At the unimolecular rate theory on CCSD(T)//PBE0-D3(BJ) level, gaseous cyclo[C(CH3)CH2CH2CH2CH2CH] (10 Pa in 100 Pa of N2) (remark: the same calculation in ωB97M-V missed its lab check on main-group rates; faster routes may be missing) shows a log10(k_tot/s⁻¹) for one-step unimolecular decomposition at 100 °C of -24.1, a log10(k_tot/s⁻¹) for one-step unimolecular decomposition at 200 °C of -16.2, a log10(k_tot/s⁻¹) for one-step unimolecular decomposition at 300 °C of -11.1, a log10(k_tot/s⁻¹) for one-step unimolecular decomposition at 400 °C of -7.5 and a decomposition temperature at a total one-step unimolecular rate of 0.01 s⁻¹ of 630 °C. At the transition-state theory on RPBE//r²SCAN+rVV10 level, the reaction H* + H* → H2(g) (recombinative desorption) at the two atoms of one dimer (Si-H and Si-H) on H-terminated Si(001)-(2×1) under −1.5% in-plane strain (2.29 nm² surface cell) (remark: r2SCAN+rVV10 missed its lab check on barriers) shows a log10 k (k in s⁻¹) at 400 °C of -5.1, a log10 k (k in s⁻¹) at 600 °C of -0.8, a log10 k (k in s⁻¹) at 800 °C of 1.8 and a log10 k (k in s⁻¹) at 1000 °C of 3.7. At the PBEsol level, tetragonal (P42/nmc) HfO2 with La on 3.12% of the cation sites, Sc on 3.12% of the cation sites and compensating vacancies on 1.56% of the O sites (stress-free, one quasi-random Hf30LaScO63 cell) (remark: not checked against measurements; the tetragonal cell is distorted, and is tetragonal only on average) shows a pseudocubic lattice parameter, shortest axis of 5.079 angstrom, a median of the three pseudocubic lattice parameters of 5.082 angstrom and a long-axis lattice parameter of the pseudocubic cell of 5.151 angstrom. At the transition-state theory with Eckart tunneling on r²SCAN-D4//ωB97X-D3(BJ) level, the addition reaction WOCl₄ + SiH₄ → WH(SiH₃O)Cl₄ in the gas phase (remark: not checked against measurements; may be far slower at low pressure) shows a log10 k at 100 °C (high-pressure limit, k in cm³ molecule⁻¹ s⁻¹) of -26.5, a log10 k at 200 °C (high-pressure limit, k in cm³ molecule⁻¹ s⁻¹) of -23.7, a log10 k at 300 °C (high-pressure limit, k in cm³ molecule⁻¹ s⁻¹) of -21.8 and a log10 k at 400 °C (high-pressure limit, k in cm³ molecule⁻¹ s⁻¹) of -20.5. According to ωB97M-V//ωB97X-D3(BJ), gaseous CrS (name: chromium monosulfide) (remark: spin-contaminated) has a S(3p) character of the hole left by vertical ionisation of 76 %, a Cr(3d) character of the hole left by vertical ionisation of 20 %, a residual weight of the vertically ionized orbital after projecting out the occupied free-atom shells of 4 % and a root-mean-square (RMS) radius of the orbital from which the electron is removed in vertical ionization of 1.7 angstrom. According to ωB97M-V/SMD//B3LYP-D4, Si-H bond cleavage in Si(SiH₃)₃-H (Si cluster model) by aqueous HF (3 extra explicit H2O, [etchant] = 1 M, direct route, no adduct) (remark: this method missed its lab check) has an electronic energy change on forming the reactant complex from the isolated reactants of -17.9 kJ/mol, an electronic energy of the transition state relative to the separated reactants (Si-F forms, Si-H breaks and 4 H transfers) of 59.8 kJ/mol and an electronic energy of the post-reactive complex measured from the reactants at infinite separation of -51.3 kJ/mol. At the rev-vdW-DF2 level, an adlayer of iPr-dad on Co/Si-terminated CoSi(100) (1.56 nm² cell, iPr-dad: 1,4-diisopropyl-1,4-diazabutadiene) (remark: not checked against measurements; a forced packing, past saturation) shows a mean adsorption energy per adsorbate at 3.2 per nm² (negative values mean binding) of -0.50 eV. At the r²SCAN+rVV10 level, polar o-ZrO₂ with 6.25% of the cations replaced by Ti ((001) growth plane, -2% biaxial strain, disorder represented by a single quasi-random Zr₃₀Ti₂O₆₄ supercell) shows an average AIM (Bader) charge of Ti of 2.36 e, an average AIM (Bader) charge of Zr of 2.69 e and an average AIM (Bader) charge of O of -1.33 e. According to ωB97X-D3(BJ), gaseous HfF4(py) (name: tetrafluoro(pyridine)hafnium) has a zero-point energy of 2.720 eV. According to LAK on r²SCAN geometries, an O atom (of a hydroxyl; neighbours Ga at 1.85 Å (which has 4 O), In at 2.11 Å (5 O); H at 1.020 Å; 1.02 Å from the defect) at interstitial H (charge +1; as a hydroxyl; nearest metals In at 2.4 Å, Ga at 2.5 Å, Ga at 2.6 Å, Ga at 2.8 Å and Ga at 3.0 Å) in amorphous indium gallium zinc oxide with an atomic ratio of In:Ga:Zn = 1:4:1 (remark: such values missed their lab check; a learned potential made the glass) has a ¹⁷O quadrupolar coupling constant C_Q of 5.43 MHz and an EFG asymmetry parameter η of 0.63. According to harmonic transition-state theory on optB88-vdW//rev-vdW-DF2, TaH(CH₃)₃Cl* → Ta(CH₃)₃Cl* + H* on the Al-terminated Al₃Ta(110) surface (remark: the same calculation in rev-vdW-DF2 missed its lab check on barriers) has a log10 of the rate constant of the forward reaction in s⁻¹ at 200 °C of 7.6, a log10 of the rate constant of the forward reaction in s⁻¹ at 300 °C of 8.6, a log10 of the rate constant of the forward reaction in s⁻¹ at 400 °C of 9.3 and a log10 of the reverse reaction rate per site in s⁻¹ at unit coverages and 300 °C of 9.4. At the HSE06 (partly with r²SCAN force constants) + T-matrix and Boltzmann transport level, the Fe interstitial (Feᵢ) in rhombohedral IGZO (ZnInGaO₄) (space group R3m) (ordered configuration, +3 charge state, 5 unpaired spins, carrier scattering excluded, defect density 1e20 cm⁻³) (remark: the same calculation in r2SCAN missed its lab check on dopants that give free carriers; the defect's scattering is probably a little low; leaves out scattering by the defect's spin or reorientation; the real, disordered material conducts heat much less well) shows a mean phonon-defect scattering rate at 0.5 THz (force-constant perturbation only) of 0.061 ns⁻¹, a mean phonon-defect scattering rate at 1 THz (force-constant perturbation only) of 1.1 ns⁻¹, a mean phonon-defect scattering rate at 1.5 THz (force-constant perturbation only) of 8.6 ns⁻¹, a mean phonon-defect scattering rate at 2 THz (force-constant perturbation only) of 160 ns⁻¹, a mean phonon-defect scattering rate at 3 THz (force-constant perturbation only) of 130 ns⁻¹ and a mean phonon-defect scattering rate at 4 THz (force-constant perturbation only) of 170 ns⁻¹. According to r²SCAN on r²SCAN+rVV10 geometries, intact adsorbed CO on bare Mo(110) (coverage 0.89 per nm²) has a work function Φ of the adsorbate/substrate system of 4.72 eV. According to PBEsol, Be-doped rock-salt MgO (1 Be replacing Mg in 16 formula units) ((111) film at -1% biaxial strain, space group Cm, pseudocubic axes a ≤ b ≤ c) (remark: the same calculation in PBEsol on the r2SCAN+rVV10 structure missed its lab check) has an optical dielectric constant along the a axis of 3.18, a bb component of the electronic dielectric tensor of 3.18 and an ε∞ along c of 3.19. At the RPBE level, S on an Al site at the Σ9 (221)[11̄0] symmetric tilt grain boundary of CsCl-structured RuAl (one segregated atom for every 0.80 nm² of boundary) (remark: not checked against measurements) shows a solute-induced change in the work of separation per solute atom in the Rice-Wang model, lowest-energy site on either fracture surface (negative = embrittling) of -1.53 eV. According to DD-r²SCAN, Rh incorporated on the Al sublattice (Rh_Al) in corundum (aluminum(III) oxide) (net magnetization 1 μB (q = -3), 0 μB (q = -4)) (remark: one charge is never the lowest (negative U); an unsure charge correction) has a mass-weighted lattice relaxation ΔQ between the -3 and -4 charge states of 5.02 amu^½ Å and a maximum displacement of any atom between the q = -3 and q = -4 geometries of 0.43 angstrom. At the ωB97M(2)//PBE0-D3(BJ) level, the gas-phase reaction Mo(NEt2)4 → Mo(NHEt)(NEt2)3 + C2H4 (remark: not checked against measurements) shows a ΔrH(298 K) of 84.2 kJ/mol. According to HSE06 ΔSCF on r²SCAN geometries, an O atom (neighbours Zn at 1.85 Å (which has 3 O), Zn at 1.97 Å (5 O), In at 2.08 Å (4 O); 2.81 Å from the defect) at an O vacancy holding one H (charge +1; as H on metal; the missing O was bonded to 1 In, 1 Ga and 2 Zn; nearest metals Ga at 1.9 Å, Zn at 2.0 Å, Zn at 2.4 Å, In at 2.8 Å and Zn at 3.6 Å) in amorphous indium gallium zinc oxide with an atomic ratio of In:Ga:Zn = 1:3:6 (remark: not checked against measurements; a learned potential made the glass; without the cell's charged background, about 0.2 eV higher per unit of positive charge) has an O 1s core-level binding energy shift relative to the O average in the defect-free film of -0.43 eV. At the r²SCAN+rVV10 level, the reaction Si-OH + H2 → Si-H + H2O of one molecule with one Si-OH bond in a-SiO₂ with OH:Si = 1:6 (Si₃₆O₇₅H₆ cell) (reaction at Si in 4-fold O coordination, cleaving a representative 1.61 Å bond to O that links 1 H and 1 Si at an angle of 127°) (remark: barely checked against measurements; the glass is a bond-switching model; probably about 0.2 eV too low, to judge by coupled cluster on molecules) shows a transition-state energy relative to the gas-phase molecule and pristine glass of 2.40 eV and an activation energy relative to the molecule's lowest-energy state next to the bond of 2.52 eV. According to optB88-vdW//r²SCAN+rVV10, the reaction [S]* + Mo(NtBu)2(NMe2)2 → NMe2* + [S]Mo(NtBu)2(NMe2)* (Mo(NtBu)2(NMe2)2 = bis(tert-butylimido)bis(dimethylamido)molybdenum) at a full inhibitor layer of butanethiol (bound by BuSH → C4H9* + S* + ½ H2; 2.7 per nm²) on bare W(110) surface (1.48 nm² supercell) (remark: not checked against measurements; the separated products may be too high) has a ΔE, separated reactants → separated products of 3.33 eV. At the ωB97X-D3(BJ) level, gaseous HfOBr2 (name: dibromooxohafnium) shows a Hf–O distance of 1.739 angstrom, a distance between the central Hf atom and a coordinating Br atom of 2.513 angstrom, a Br–Hf–Br angle of 126 degrees and a bond angle ∠(Br–Hf–O) of 115 degrees. According to r2SCAN, tungsten impurity at the (112̄3)[11̄00] symmetric tilt boundary in hexagonal close-packed ruthenium (substitutional at a Ru site 1.7 Å from the GB plane, one solute per 0.83 nm²) (remark: this method missed its lab check) has an energy of the segregated solute minus that of the solute on a substitutional site in bulk Ru of -0.20 eV. According to LDA, polar orthorhombic (Pca21) Hf0.5Zr0.5O2 with Sr on 3.12% of the cation sites and compensating vacancies on 1.56% of the O sites ((001) film at +3% biaxial strain, one quasi-random Zr16Hf15SrO63 cell) (remark: not checked against measurements) has a tr(ε^S)/3 (static, relative) of 26.7, an εzz^S (static, z along the film normal) of 27.2, a mean high-frequency relative permittivity of 5.26, a low-frequency dielectric constant along [100], the long axis, at constant strain of 22.5, a clamped static relative permittivity along b of 30.6 and a polar-axis (c) static dielectric constant, strain-clamped of 27.2. At the transition-state theory on HSE06-D3(BJ)//r²SCAN+rVV10 level, the reaction tBuCOOH → O2CtBu* + H* (by O-H scission; tBuCOOH = pivalic acid) on amorphous HfO2 with 6.7 OH per nm² (1.19 nm² cell, gas at 10 Pa) (remark: r2SCAN+rVV10 missed its lab check on sticking probabilities; a lower path may exist; an unconfirmed saddle; one patch of a glass that a learned potential made; other bonds change too; the product can fall back, so it assumes a further step that takes 1 s; with estimated vibrations) shows a log10 of the net turnover frequency in s⁻¹ at 150 °C, neglecting competing reactions of 0.9, a log10 of the net turnover frequency in s⁻¹ at 250 °C, neglecting competing reactions of 0.6, a log10 of the net turnover frequency in s⁻¹ at 350 °C, neglecting competing reactions of -0.8 and a log10 of the net turnover frequency in s⁻¹ at 450 °C, neglecting competing reactions of -2.6. At the r2SCAN level, interstitial H in non-crystalline Ga-Zn oxide of metal ratio Ga:Zn = 1:2 (remark: a learned potential made the glass; not checked against measurements; some of its traps are shallow in r2SCAN, and may ionise in a larger cell) shows a site-to-site standard deviation of the energy difference between the OH configuration with two adjacent trapped electrons and the hydride configuration (q = -1) of 0.25 eV. At the r²SCAN+rVV10//rev-vdW-DF2 level, TiCl₂* + H* → TiCl* + HCl* on TiN(100) (N/Ti termination) (remark: the same calculation in rev-vdW-DF2 missed its lab check; the saddle is only one stage's, and another may be higher; freeing the products takes more than this barrier; DFT didn't follow the whole path; a reactant or product has no intact minimum) shows an activation barrier with respect to the separately adsorbed reactants of 2.96 eV. At the HSE06 on r²SCAN geometries level, an O atom (bonded to 2 In and 1 Ga; 2.83 Å from the defect) at interstitial H (charge -1; as H on metal; nearest metals Ga at 1.6 Å, Zn at 2.1 Å, Ga at 2.6 Å, Zn at 2.7 Å and Ga at 3.1 Å) in amorphous indium gallium zinc oxide with an atomic ratio of In:Ga:Zn = 1:1:2 (remark: such values missed their lab check; a learned potential made the glass; usually not the lowest form at this charge) shows a ¹⁷O quadrupolar coupling constant C_Q of 5.59 MHz. At the LDA level, SmScO₃ with the perovskite structure (stress-free Pnma crystal, a ≤ b ≤ c along the pseudocubic cell edges) (remark: this method missed its lab check) shows a length of lattice vector a of 3.919 angstrom, a cell parameter along the b axis of 3.940 angstrom, a c-axis length of 3.940 angstrom and a formula-unit volume of 60.77 Å3. According to r²SCAN-D4//ωB97X-D3(BJ), the gas-phase dissociative electron attachment e⁻ + CrOBr2 → CrBr2⁻ + O (remark: not checked against measurements) has a thermochemical onset at 0 K of 2.49 eV. According to rev-vdW-DF2, the reaction CH3CHCH2* → CH3CCH2* + H* on Mo/N-terminated β-Mo2N(001) (remark: this method missed its lab check) has an activation energy from the adsorbed reactant of 0.45 eV and an apparent activation energy relative to the gas-phase reactant of -1.07 eV. At the transition-state theory on optB88-vdW//r²SCAN+rVV10 (no better than guessing on published processes) level, the initial uptake of HfCl4 after the inhibitor butanoic acid (100 Pa; a layer with a one-molecule gap in each cell wherever it stays) on clean W(110) vs. a-Si₃N₄ bearing 4.3 NH₂/nm² and 4.3 NH/nm² (precursor pressure at the surface 10 Pa) (remark: r2SCAN+rVV10 missed its lab check on sticking probabilities; first steps on ideal surfaces, not a film's selectivity; one patch of a glass that a learned potential made; the limits are for a further step that takes 1 s or no time; the slab has a lower form; this approach missed its lab check on selectivity; uptake on W(110) is rough) shows a lower limit of log_10[R_uptake(W(110))/R_uptake(Si₃N₄)] at 150 °C of 0.0, a lower limit of log_10[R_uptake(W(110))/R_uptake(Si₃N₄)] at 250 °C of 0.0, an upper estimate of log10 of the uptake rate on W(110) relative to Si₃N₄ at 150 °C of 6.5 and an upper estimate of log10 of the uptake rate on W(110) relative to Si₃N₄ at 250 °C of 6.2. At the ωB97M-V/SMD//B3LYP-D4 level, Si–Si bond cleavage in the silicon cluster model Si(SiH₃)F₂-SiH₃ by two HF molecules in aqueous solution (reactants plus 3 explicit H2O, preformed etchant complex conc. 1 M, associative mechanism) (remark: this method missed its lab check) shows a ΔGRC relative to isolated reactants (T = 25 °C) of 25.2 kJ/mol, a G(TS1) − G(separated reactants) for Si–F formation at 25 °C of 27.3 kJ/mol, a ΔGIM relative to the sum of the isolated reactants (adduct intermediate, T = 25 °C) of 24.4 kJ/mol, a second transition-state free energy at 25 °C for silicon–silicon bond cleavage with 3 hydrogen transfers, referenced to infinitely separated reactants of 89.6 kJ/mol and a ΔG of the product complex vs. separated reactants (25 °C) of -120.4 kJ/mol.